Si dangling bond (backed by two C and one N) with Sb substituted for the Si, near the interface of nitrided SiO2 on 4H-SiC(11-20), 0.7 Å into the 4H-SiC from interface 1 by HSE06 (remark: one site in one model) → M_tot (spin) for charge state -1 1 μ_B, length of the shortest bond formed by the Sb atom, with N, charge state -1 2.134 angstrom, atomic charge of Sb in the intrinsic atomic orbital basis, charge state -1 0.63 e, largest local magnetic moment by Hirshfeld analysis, on Sb, charge state -1 0.48 μ_B
O vacancy with added N near the SiO2/GaN(1-100) interface, 0.7 Å from interface 1 on the amorphous SiO2 side by HSE06 (remark: one site in one model; the defect moves or rebonds away from this site) → M_tot (spin) for charge state +1 0.00 μ_B, length of the shortest bond formed by the N atom, with O, charge state +1 1.511 angstrom, atomic charge of N in the intrinsic atomic orbital basis, charge state +1 -0.58 e
an extra Sr atom in hydrogenated amorphous silicon carbide (SiC:H) with 42% H, charge 0, mean over cells' lowest sites by r2SCAN (remark: the glass is a bond-switching model) → total magnetization 0.0 μ_B
near-interface Si vacancy in Si2N2O/Si(001), site with 4 bonded Si neighbours, 5.0 Å into Si from interface 2 by HSE06 (remark: one site in one model; its rebonding leaves an atom further out short of a bond) → M_tot (spin) for charge state +2 0.00 μ_B, shortest Si···Si separation across the vacancy, charge state +2 2.39 angstrom